Ba<sub>9</sub>Ge<sub>4</sub>O (I4/m, tetragonal); HSE06 + spin-orbit coupling; number density of carriers of each sign without doping at 300 K 5.7e+15 cm^-3; number density of carriers of each sign without doping at 600 K 1.3e+18 cm^-3; number density of carriers of each sign without doping at 900 K 1.3e+19 cm^-3
AlCu<sub>2</sub>InS<sub>4</sub> (I-42m, tetragonal); HSE06 + spin-orbit coupling; number density of carriers of each sign without doping at 900 K 9.9e+14 cm^-3
AuCl (I4<sub>1</sub>/amd, tetragonal); HSE06 + spin-orbit coupling; number density of carriers of each sign without doping at 900 K 3.1e+14 cm^-3
FSbSrZn (P4/nmm, tetragonal); HSE06 + spin-orbit coupling; number density of carriers of each sign without doping at 300 K 1.2e+16 cm^-3; number density of carriers of each sign without doping at 600 K 1e+18 cm^-3; number density of carriers of each sign without doping at 900 K 6.1e+18 cm^-3
Ba6AsP3 (R3); r2SCAN + spin-orbit coupling (remark: The undoped crystal's own electrons and holes change the coefficient by 10 μV/K or more up to 10¹⁸ per cm³ at 900 K, and the second set's often at heavier doping and lower temperature too. Those values hang on the gap, and on giving electrons and holes the same relaxation time. r2SCAN usually makes a gap too narrow. HSE06 gives these bands a gap of 1.43 eV); number density of carriers of each sign without doping at 900 K 1.6e+17 cm^-3
Lu3BiO3 (C2/m); r2SCAN + spin-orbit coupling (remark: The undoped crystal's own electrons and holes change the coefficient by 10 μV/K or more up to 10¹⁸ per cm³ at 300 K, up to 10¹⁹ at 600 K and up to 10²⁰ at 900 K, and the second set's often at heavier doping and lower temperature too. Those values hang on the gap, and on giving electrons and holes the same relaxation time. r2SCAN usually makes a gap too narrow. HSE06 gives these bands a gap of 0.48 eV); number density of carriers of each sign without doping at 300 K 6.9e+17 cm^-3; number density of carriers of each sign without doping at 600 K 2.1e+19 cm^-3; number density of carriers of each sign without doping at 900 K 7.6e+19 cm^-3
KMo<sub>3</sub>S<sub>3</sub> (P6<sub>3</sub>/m, hexagonal); HSE06 + spin-orbit coupling; number density of carriers of each sign without doping at 300 K 4e+19 cm^-3; number density of carriers of each sign without doping at 600 K 6e+19 cm^-3; number density of carriers of each sign without doping at 900 K 8.2e+19 cm^-3
LaPdScTe<sub>3</sub> (P2<sub>1</sub>/m, monoclinic); r2SCAN + spin-orbit coupling (remark: The undoped crystal's own electrons and holes change the coefficient by 10 μV/K or more up to 10²⁰ per cm³ at 300 K, up to 10²⁰ at 600 K and up to 10²⁰ at 900 K, and the second set's often at heavier doping and lower temperature too. Those values, of which some even have their sign reversed, hang on the overlap, and on giving electrons and holes the same relaxation time. r2SCAN can close a real gap. HSE06 gives these bands no gap); number density of carriers of each sign without doping at 300 K 6.9e+19 cm^-3; number density of carriers of each sign without doping at 600 K 9.6e+19 cm^-3; number density of carriers of each sign without doping at 900 K 1.4e+20 cm^-3
Hg<sub>3</sub>S<sub>2</sub>Se (Cc, monoclinic); r2SCAN + spin-orbit coupling (remark: The undoped crystal's own electrons and holes change the coefficient by 10 μV/K or more up to 10¹⁹ per cm³ at 300 K, up to 10²⁰ at 600 K and up to 10²⁰ at 900 K, and the second set's often at heavier doping and lower temperature too. Those values, of which some even have their sign reversed, hang on the overlap, and on giving electrons and holes the same relaxation time. r2SCAN can close a real gap); number density of carriers of each sign without doping at 300 K 2.4e+18 cm^-3; number density of carriers of each sign without doping at 600 K 8.1e+18 cm^-3; number density of carriers of each sign without doping at 900 K 1.8e+19 cm^-3
SnGe2Si (I-42d); r2SCAN + spin-orbit coupling (remark: The undoped crystal's own electrons and holes change the coefficient by 10 μV/K or more up to 10¹⁸ per cm³ at 600 K and up to 10¹⁹ at 900 K, and the second set's often at heavier doping and lower temperature too. Those values, of which some even have their sign reversed, hang on the gap, and on giving electrons and holes the same relaxation time. r2SCAN usually makes a gap too narrow. HSE06 gives these bands a gap of 0.92 eV); number density of carriers of each sign without doping at 300 K 1.2e+14 cm^-3; number density of carriers of each sign without doping at 600 K 1.3e+17 cm^-3; number density of carriers of each sign without doping at 900 K 1.9e+18 cm^-3
AgGeInTe<sub>4</sub> (I-4, tetragonal); r2SCAN + spin-orbit coupling (remark: The undoped crystal's own electrons and holes change the coefficient by 10 μV/K or more up to 10¹⁸ per cm³ at 900 K, and the second set's often at heavier doping and lower temperature too. Those values hang on the gap, and on giving electrons and holes the same relaxation time. r2SCAN usually makes a gap too narrow. HSE06 gives these bands a gap of 1.10 eV); number density of carriers of each sign without doping at 600 K 3.8e+16 cm^-3; number density of carriers of each sign without doping at 900 K 9.9e+17 cm^-3
GeTe<sub>4</sub>Zn<sub>2</sub> (I-42m, tetragonal); HSE06 + spin-orbit coupling; number density of carriers of each sign without doping at 600 K 7.3e+15 cm^-3; number density of carriers of each sign without doping at 900 K 2.7e+17 cm^-3
Ga<sub>2</sub>PSb (I-42d, tetragonal); r2SCAN + spin-orbit coupling (remark: The undoped crystal's own electrons and holes change the coefficient by 10 μV/K or more up to 10¹⁸ per cm³ at 900 K, and the second set's often at heavier doping and lower temperature too. Those values hang on the gap, and on giving electrons and holes the same relaxation time. r2SCAN usually makes a gap too narrow. HSE06 gives these bands a gap of 1.53 eV); number density of carriers of each sign without doping at 600 K 6.7e+14 cm^-3; number density of carriers of each sign without doping at 900 K 6.1e+16 cm^-3
InPt<sub>2</sub>SbZr<sub>2</sub> (I-42d, tetragonal); HSE06 + spin-orbit coupling; number density of carriers of each sign without doping at 600 K 2.1e+15 cm^-3; number density of carriers of each sign without doping at 900 K 1.8e+17 cm^-3
AgBa<sub>2</sub>O<sub>6</sub>Sb (I4/m, tetragonal); HSE06 + spin-orbit coupling; number density of carriers of each sign without doping at 900 K 1.4e+16 cm^-3
BaCaAg2P2 (P-3m1); r2SCAN + spin-orbit coupling (remark: The undoped crystal's own electrons and holes change the coefficient by 10 μV/K or more up to 10¹⁹ per cm³ at 600 K and up to 10¹⁹ at 900 K, and the second set's often at heavier doping and lower temperature too. Those values hang on the gap, and on giving electrons and holes the same relaxation time. r2SCAN usually makes a gap too narrow. HSE06 gives these bands a gap of 0.56 eV); number density of carriers of each sign without doping at 300 K 1.1e+17 cm^-3; number density of carriers of each sign without doping at 600 K 4.1e+18 cm^-3; number density of carriers of each sign without doping at 900 K 1.8e+19 cm^-3
BaP<sub>3</sub> (P2<sub>1</sub>/c, monoclinic); r2SCAN + spin-orbit coupling; number density of carriers of each sign without doping at 900 K 2.5e+16 cm^-3
Ag<sub>3</sub>AsO<sub>4</sub> (R3c, rhombohedral); HSE06 + spin-orbit coupling; number density of carriers of each sign without doping at 900 K 2.9e+16 cm^-3
orthorhombic PSi; r2SCAN + spin-orbit coupling; number density of carriers of each sign without doping at 900 K 3e+16 cm^-3
BaSb<sub>2</sub> (P2<sub>1</sub>/m, monoclinic); r2SCAN + spin-orbit coupling (remark: The undoped crystal's own electrons and holes change the coefficient by 10 μV/K or more up to 10²⁰ per cm³ at 300 K, up to 10²⁰ at 600 K and up to 10²⁰ at 900 K, and the second set's often at heavier doping and lower temperature too. Those values, of which some even have their sign reversed, hang on the overlap, and on giving electrons and holes the same relaxation time. r2SCAN can close a real gap. HSE06 gives these bands no gap); number density of carriers of each sign without doping at 300 K 5.6e+19 cm^-3; number density of carriers of each sign without doping at 600 K 9.5e+19 cm^-3; number density of carriers of each sign without doping at 900 K 1.6e+20 cm^-3
trechmannite (AgAsS<sub>2</sub>); r2SCAN + spin-orbit coupling; number density of carriers of each sign without doping at 900 K 2.4e+16 cm^-3
GaIrRuTi (F-43m, cubic); r2SCAN + spin-orbit coupling (remark: The undoped crystal's own electrons and holes change the coefficient by 10 μV/K or more up to 10¹⁹ per cm³ at 300 K, up to 10²⁰ at 600 K and up to 10²⁰ at 900 K, and the second set's often at heavier doping and lower temperature too. Those values hang on the gap, and on giving electrons and holes the same relaxation time. HSE06 gives these bands a gap of 0.52 eV); number density of carriers of each sign without doping at 300 K 1e+19 cm^-3; number density of carriers of each sign without doping at 600 K 4.7e+19 cm^-3; number density of carriers of each sign without doping at 900 K 1.1e+20 cm^-3
half-Heusler TiRhSb (F-43m); r2SCAN + spin-orbit coupling (remark: The undoped crystal's own electrons and holes change the coefficient by 10 μV/K or more up to 10¹⁹ per cm³ at 900 K, and the second set's often at heavier doping and lower temperature too. Those values hang on the gap, and on giving electrons and holes the same relaxation time); number density of carriers of each sign without doping at 600 K 3.4e+16 cm^-3; number density of carriers of each sign without doping at 900 K 1.5e+18 cm^-3
BaLaAuTe3 (Cmcm); HSE06 + spin-orbit coupling; number density of carriers of each sign without doping at 600 K 4.8e+14 cm^-3; number density of carriers of each sign without doping at 900 K 4.2e+16 cm^-3
Na<sub>6</sub>P<sub>4</sub>W (P6<sub>3</sub>mc, hexagonal); r2SCAN + spin-orbit coupling (remark: The undoped crystal's own electrons and holes change the coefficient by 10 μV/K or more up to 10¹⁸ per cm³ at 900 K, and the second set's often at heavier doping and lower temperature too. Those values hang on the gap, and on giving electrons and holes the same relaxation time. r2SCAN usually makes a gap too narrow. HSE06 gives these bands a gap of 1.80 eV); number density of carriers of each sign without doping at 900 K 1.3e+17 cm^-3
SrSnTa2O7 (I-4m2); HSE06 + spin-orbit coupling; number density of carriers of each sign without doping at 900 K 3e+16 cm^-3
Nb<sub>3</sub>S<sub>5</sub> (P1, triclinic); r2SCAN + spin-orbit coupling (remark: The undoped crystal's own electrons and holes change the coefficient by 10 μV/K or more up to 10²⁰ per cm³ at 300 K, up to 10²⁰ at 600 K and up to 10²¹ at 900 K, and the second set's often at heavier doping and lower temperature too. Those values hang on the overlap, and on giving electrons and holes the same relaxation time. r2SCAN can close a real gap. HSE06 gives these bands no gap); number density of carriers of each sign without doping at 300 K 4.8e+19 cm^-3; number density of carriers of each sign without doping at 600 K 1.3e+20 cm^-3; number density of carriers of each sign without doping at 900 K 2.6e+20 cm^-3
Cl<sub>4</sub>Cs<sub>2</sub>Yb (I4/mmm, tetragonal); r2SCAN + spin-orbit coupling (remark: The undoped crystal's own electrons and holes change the coefficient by 10 μV/K or more up to 10¹⁹ per cm³ at 300 K, up to 10²¹ at 600 K and up to 10²¹ at 900 K, and the second set's often at heavier doping and lower temperature too. Those values, of which some even have their sign reversed, hang on the gap, and on giving electrons and holes the same relaxation time. r2SCAN usually makes a gap too narrow. HSE06 gives these bands a gap of 2.19 eV; The holes are so heavy that they may hop rather than move in bands, which the calculation assumes); number density of carriers of each sign without doping at 300 K 3.5e+17 cm^-3; number density of carriers of each sign without doping at 600 K 1.8e+19 cm^-3; number density of carriers of each sign without doping at 900 K 7.4e+19 cm^-3
In<sub>2</sub>P<sub>2</sub>Sr (P6<sub>3</sub>/mmc, hexagonal); HSE06 + spin-orbit coupling; number density of carriers of each sign without doping at 600 K 3.3e+14 cm^-3; number density of carriers of each sign without doping at 900 K 2.8e+16 cm^-3
NiP<sub>2</sub>W (P6<sub>3</sub>/mmc, hexagonal); r2SCAN + spin-orbit coupling (remark: The undoped crystal's own electrons and holes change the coefficient by 10 μV/K or more up to 10²¹ per cm³ at 300 K, up to 10²¹ at 600 K and up to 10²¹ at 900 K, and the second set's often at heavier doping and lower temperature too. Those values, of which some even have their sign reversed, hang on the overlap, and on giving electrons and holes the same relaxation time. r2SCAN can close a real gap. HSE06 gives these bands no gap); number density of carriers of each sign without doping at 300 K 1.8e+21 cm^-3; number density of carriers of each sign without doping at 600 K 1.9e+21 cm^-3; number density of carriers of each sign without doping at 900 K 2e+21 cm^-3
Cd2OTe (I-42d); r2SCAN + spin-orbit coupling (remark: The undoped crystal's own electrons and holes change the coefficient by 10 μV/K or more up to 10²⁰ per cm³ at 300 K, up to 10²⁰ at 600 K and up to 10²¹ at 900 K, and the second set's often at heavier doping and lower temperature too. Those values, of which some even have their sign reversed, hang on the gap, and on giving electrons and holes the same relaxation time. r2SCAN usually makes a gap too narrow. HSE06 gives these bands a gap of 0.41 eV); number density of carriers of each sign without doping at 300 K 1.8e+18 cm^-3; number density of carriers of each sign without doping at 600 K 8.2e+18 cm^-3; number density of carriers of each sign without doping at 900 K 1.9e+19 cm^-3
CuLa<sub>2</sub>S<sub>4</sub> (P2<sub>1</sub>/c, monoclinic); r2SCAN + spin-orbit coupling; number density of carriers of each sign without doping at 900 K 7.8e+15 cm^-3